Calculated properties

Formula	Symmetry	System	Method	Remark	Theoretical energy gap [eV]	experiment
Cd2Hg3S2Te3	R3m, rhombohedral	-	HSE06	-	0.00	-
(100)-oriented Ca2Zn3 surface	Immm, orthorhombic	6.6-Å-thick slab	BEEF-vdW	-	0.00	-
(100)-oriented Cu5Ge surface	C2/m, monoclinic	7.6-Å-thick slab	HSE12s	-	0.00	-
(11-20)-oriented Al4P2AsSb surface	P3m1, trigonal	8.0-Å-thick slab	HSE06	-	1.88	-
KLi2Au3P2	R-3m, rhombohedral	-	r²SCAN	-	0.30	-
(110)-oriented TiTaNbRu3 surface	P4mm, tetragonal	4.3-Å-thick slab	HSE06	-	0.00	-
(11-20)-oriented Nb3CrAl2C2 surface	P3m1, trigonal	7.6-Å-thick slab	r²SCAN	-	0.00	-
Mo2Cr	P-3m1	-	LDA	-	0.00	-
Sr5CaO6	C2/m, monoclinic	-	r2SCAN+D3(BJ)	-	3.83	-
thallium arsenic selenide (Tl3AsSe3)	R3m, rhombohedral	-	HSE06@PBE	-	1.19	band gap = 1.3 eV
(100)-oriented LaPtGa2Al surface	Imm2, orthorhombic	4.3-Å-thick slab	HSE06	-	0.00	-
(11-20)-oriented ScCrAs2 surface	R-3m, rhombohedral	7.5-Å-thick slab	PBEsol	-	0.00	-
Bi2SeO6	Ccce	-	HISS+SOC	-	3.55	-
(100)-oriented MgCd2SSe2 surface	Cmc2_1, orthorhombic	18.9-Å-thick slab	HSE06	-	2.70	-
(100)-oriented BaMgAuGa2 surface	Imm2, orthorhombic	6.7-Å-thick slab	r2SCAN+SOC	-	0.00	-
NaLiPbGeCl6	R3	-	PBEsol	-	3.22	-
In2Ga2N3As	P3m1, trigonal	-	HSE06	-	0.00	-
(100)-oriented SrPtAgGa2 surface	P4/nmm, tetragonal	6.6-Å-thick slab	HSE06	-	0.00	-
In6Te4Se3S	P1	-	PBEsol	-	0.00	-
RuPtCuAl	Pmmm, orthorhombic	-	SCAN	-	0.00	-
BaCaSnSb2	C2, monoclinic	-	HSE06	-	0.00	-
BeZnS2	Cm	-	DSH	-	4.37	-
InGaSTe	R3m, rhombohedral	isolated sheet, 3L	r2SCAN+D3(BJ)	-	0.74	-
Ba4Au2S4BrCl	P2/m, monoclinic	-	B3PW91	doubtful: the cells may differ in a second way, such as a distortion that only some of them made, so their differences needn't come from the stated change	3.54	-
RhCoZnSn	F-43m	(110) surface, 8.6 Å film	PBEsol	-	0.00	-
MoRuNi	P2_1/m, monoclinic	-	r2SCAN+rVV10	-	0.00	-
BaMgSi	Pnma	(010) surface, 7.1 Å film	rMS-RPBEl	-	0.45	-
HfCoGe	Pnma, orthorhombic	-	MS1	-	0.00	-
(110)-oriented CsCl-type LiTl surface	-	12.1-Å-thick slab	HISS	-	0.00	-
ZnHg3Te4	Pmn21	-	HSE06	-	0.45	-
SnGeBi4Te8	Cm, monoclinic	isolated sheet, 2L	rev-vdW-DF2	-	0.00	-
(100)-oriented Ga5As4Sb surface	I-4, tetragonal	4.5-Å-thick slab	sX-LDA	-	0.00	-